{"formula": "intermetallic RuPt4", "sg": "I4/m", "case": "neutral Pt vacancy (V(Pt)), supercell size: 30 atoms", "xc": "GGA-PBEsol", "electronic DOS in a window of about ±0.4 eV centered on the Fermi energy [states/eV per atom]": 1.296}
{"formula": "intermetallic CoNi2Cu(11-20)", "sg": "R-3m", "case": "6.2 Å thick layer", "xc": "BEEF-vdW", "work function [eV]": 4.66}